Computed values

formula & system & method & remark & total kinetic energy of the slab atoms after 0.4 fs [eV] & total kinetic energy of the slab atoms after 2.2 fs [eV] & total kinetic energy of the slab atoms after 4.1 fs [eV] & total kinetic energy of the slab atoms after 6 fs [eV] & total kinetic energy of the slab atoms after 8.1 fs [eV] & total kinetic energy of the slab atoms after 10.4 fs [eV] \\
\hline
adsorbate-free W(100) & one impact of a neutral 25 eV He atom, incident along the normal, on a line that passes 0.77 Å from W at the top and 1.23 Å from W 1.5 Å below the top, slab at 0 K, depths below the host's highest atom, negative above it & r²SCAN molecular dynamics & one trajectory, not a mean & 0.00 & 0.00 & 0.00 & 0.00 & 0.05 & 0.62 \\